DFT results

Ti2VO6 in P42/mnm, neutral O vacancy (site 1 of 2), 36-atom cell | HSE06 | calculated HOMO-LUMO energy gap ΔEHL: 0.923 eV | net spin magnetic moment per cell: 6 μ_B | maximum atom-resolved spin moment: 1.448 μ_B
In2GaAs3 in Pm, S substituting for As (site 3 of 6), 1 in 12 | PBEsol | calculated HOMO-LUMO energy gap ΔEHL: 0.000 eV
n = 2 Ruddlesden–Popper Ti2Sr3O7, antimony substituting for titanium, sublattice concentration 1/8 | HSE06 | calculated HOMO-LUMO energy gap ΔEHL: 0.000 eV
1T-PtS2, tellurium substituting for platinum, sublattice concentration 1/9 | rVV10 | calculated HOMO-LUMO energy gap ΔEHL: 0.000 eV